Simulation summary

compound & symmetry & system & functional & remark & top zone-centre optical mode [cm⁻¹] \\
\hline
HfIrNiSi2 & Cccm, orthorhombic & - & SevenNet-l3i5 (machine-learned potential) & without LO-TO splitting & 515 \\
Fe2Pd3Ni3 & Pmmm & - & DFT-PBEsol & without LO-TO splitting & 255 \\
C5H10CdN4O4S2 & P212121, orthorhombic & under an applied pressure of 6 GPa & r2SCAN+D3(BJ) & without LO-TO splitting & 3568 \\
C4H4O2 & P-1 & - & r2SCAN+D3(BJ) & without LO-TO splitting & 3114 \\
ordered Mg0.5Cd0.5MnTe2 & R3m, rhombohedral & - & DFT-PBEsol & not the ground state; without LO-TO splitting & 264 \\
CeReIn5 & P4/mmm, tetragonal & - & MACE-MPA-0 (machine-learned potential) & without LO-TO splitting & 168 \\
HgInAsS & R3m & - & DFT-r2SCAN & without LO-TO splitting & 281 \\
CuRh2Te4 & Fd-3m, cubic & - & MACE-MPA-0 (machine-learned potential) & without LO-TO splitting & 206 \\
Cs3O4F & I4/mmm, tetragonal & - & SevenNet-0 (machine-learned potential) & without LO-TO splitting & 1120 \\
Y3TiN & Pm-3m, cubic & - & PET-OMat-S (machine-learned potential) & without LO-TO splitting & 327 \\
C3H3BrN2O3 & P21/m, monoclinic & - & MACE-MPA-0+D3(BJ) (machine-learned potential) & without LO-TO splitting & 3070 \\
InBN2 & R3m, rhombohedral & at the lattice parameters of GaBN2 & DFT-PBEsol & without LO-TO splitting & 1411 \\
Ca4Ag4Bi3Sb & I4mm, tetragonal & - & PET-OMAD-S (machine-learned potential) & without LO-TO splitting & 168 \\
ordered Mg0.5Hg0.5S0.75Se0.25 & R3m, rhombohedral & - & DFT-PBEsol & without LO-TO splitting & 356 \\
Zn2TiTe4 & I-42m, tetragonal & - & PET-OMAD-S (machine-learned potential) & without LO-TO splitting & 285 \\
ordered BeS0.5Te0.5 & I-42d, tetragonal & - & DFT-PBEsol & without LO-TO splitting & 595 \\
SrSiVSbO8 & P3, trigonal & - & PET-OMat-S (machine-learned potential) & without LO-TO splitting & 920 \\
Sb2RuTiO6 & C2/m, monoclinic & - & DFT-PBEsol & without LO-TO splitting & 741 \\
Nb2WCo5 & Imm2, orthorhombic & - & MACE-MPA-0 (machine-learned potential) & without LO-TO splitting & 225 \\
C7H3F2N & P21/m, monoclinic & - & r2SCAN+D3(BJ) & without LO-TO splitting & 3239 \\
Li2CsICl2 & I-42m, tetragonal & - & DFT-PBEsol & without LO-TO splitting & 385 \\
Cu2MoSe4 & I-42m & - & DFT (LDA) & without LO-TO splitting & 341 \\
Ba4Se3 & R-3m, rhombohedral & - & DFT-PBEsol & without LO-TO splitting & 138 \\
ordered Cd0.8Zn0.2Se & R-3m, rhombohedral & - & SevenNet-l3i5 (machine-learned potential) & without LO-TO splitting & 161 \\